{"formula": "monoclinic HfO2", "case": "Ru in an interstitial position (Ru_i), charge +3, spin 1/2, about Ci symmetry, nucleus: O with 3 Hf at 2.06 to 2.08 Å, 3.7 Å from the atom with the most spin, mean of 2 alike", "xc": "r²SCAN on HSE06 geometries", "remark": "in a test radical the isotropic part was over 25% off the all-electron value", "isotropic ¹⁷O HFCC [MHz]": -1.28, "uniaxial hyperfine constant b of the oxygen-17 nucleus (A∥ = a + 2b) [MHz]": -0.96}
{"formula": "alpha-quartz SiO2", "sg": "P3221", "case": "C on O's site next to Sn on Si's site, charge -1, spin 1/2, about C1 symmetry, nucleus: O with 2 Si at 1.60 to 1.61 Å, 3.22 Å from the atom with the most spin", "xc": "HSE", "isotropic ¹⁷O HFCC [MHz]": -4.51, "uniaxial hyperfine constant b of the oxygen-17 nucleus (A∥ = a + 2b) [MHz]": -1.02, "eQV_zz/h at the ¹⁷O nucleus [MHz]": -5.43, "asymmetry parameter η": 0.20, "integrated spin magnetization in the atom's Voronoi volume [electrons]": 0.010, "site-projected net spin of s character (PAW sphere) [electrons]": 0.001}